formula, space group, case, theory, calculated energy gap [eV], measured
wurtzite CuCl (11-20) surface, P63mc, 9.3 Å thin film, RPBE, 1.58, bulk CuCl (F-43m): band gap = 3.4 eV (direct)
Al2AsSb, Cm, -, DFT-PBE, 0.47, -
WTa, Pm, -, DFT-PBE, 0.00, -
Rb8Se3S, Pm-3m, -, HSE06@PBE, 2.65, -